Compound & Symmetry & experimental value & Theory & Remark & Formation energy [eV/atom] \\
\hline
HfCs2Br2I4 & C2/m & - & LAK & doubtful: it includes the strain energy of another functional's geometry & -1.77 \\
AuCu2Ag intermetallic & Pmmm & - & PET-MAD-S 1.6 (machine-learned potential) & - & 0.03 \\
Sc2NbB6 & P6/mmm & - & PET-OMAD-S (machine-learned potential) & - & -0.95 \\
Na2HOBr & P2_1/m & - & PBEsol+D3 & - & -1.74 \\
Ag4Zn2InGa intermetallic & Cmmm & - & r2SCAN+SOC & - & 0.03 \\
NbPdAl intermetallic & P6_3/mmc & - & optB86b-vdW & - & -0.49 \\
ScInAl2N4 & R-3m & - & r2SCAN+rVV10 & doubtful: it includes the strain energy of another functional's geometry & -1.25 \\
Cu2NaKTeSe & C2/m & - & LDA & doubtful: it includes the strain energy of another functional's geometry & -0.56 \\
Zn3NF3 & Pm-3m & - & GGA-PBEsol & - & -1.45 \\
cesium rubidium telluride Cs3RbTe2 & P-4m2 & - & optPBE-vdW & - & -1.09 \\
ZrTi3C2As2 & P3m1 & - & HSE06 & doubtful: it includes the strain energy of another functional's geometry & -1.04 \\
MgGa2 & P-62m & MgGa2 (phase not stated): formation enthalpy = -27.72 kJ/mol, or -0.09575 eV/atom (derived from measured fusion and liquid mixing enthalpies, fusion and mixing calorimetry) & OFR2 & doubtful: it includes the strain energy of another functional's geometry & 0.00 \\
BaAg2 intermetallic & P6/mmm & - & r2SCAN+SOC & - & -0.29 \\
InSiP & R3m & - & LDA & doubtful: it includes the strain energy of another functional's geometry & -0.09 \\
Mo2HfSe2Te4 & P-6m2 & - & r2SCAN+rVV10 & - & -0.64 \\
sodium silver sulfide NaAgS & P4/nmm & - & PBEsol+D3(BJ) & - & -0.68 \\
Cd2GeS4 & I-4 & - & SCAN & doubtful: it includes the strain energy of another functional's geometry & -0.61 \\
ScCo3Al2 intermetallic & P4/mmm & - & r2SCAN+rVV10 & - & -0.40 \\
yttrium silver telluride YAgTe2 & P2/m & - & rev-vdW-DF2 & doubtful: it includes the strain energy of another functional's geometry & -0.89 \\
Li3AuCl4 & R3m & - & GGA-PBEsol & - & -1.35 \\
Al2La2O2Se3S & Pmc2_1 & - & LDA & doubtful: it includes the strain energy of another functional's geometry & -2.29 \\
zirconium boride Zr2B & R-3m & - & RPA@r2SCAN & - & -0.50 \\
MoPt2Au2 intermetallic & P-3m1 & - & GGA-PBEsol & - & -0.09 \\
gallium aluminum phosphide Ga3Al4P7 & R3m & - & LDA & doubtful: it includes the strain energy of another functional's geometry & -0.54 \\
Pt2SeS3 & P-3m1 & - & rVV10 & - & -0.44 \\
AgLaPtAu intermetallic & R3m & - & HSE06 & doubtful: it includes the strain energy of another functional's geometry & -0.68 \\
Ca2MgAl3 & R-3m & - & GGA-PBEsol & - & -0.27 \\
Pd2Mg3 & P-3m1 & - & MACE-MPA-0 (machine-learned potential) & - & -0.56 \\
TiPtNi2 & P4/mmm & - & SOGGA & - & -0.68 \\
ZnCd3S2Te2 & R3m & - & r²SCAN & - & -0.67 \\
calcium aluminum tin germanide Ca2AlSn3Ge4 & Cm & - & HSE06 & - & -0.20 \\
B3 AlAs & - & formation enthalpy = -116.3 kJ/mol (cubic, 298 K) & GGA-PBEsol & - & -0.44 \\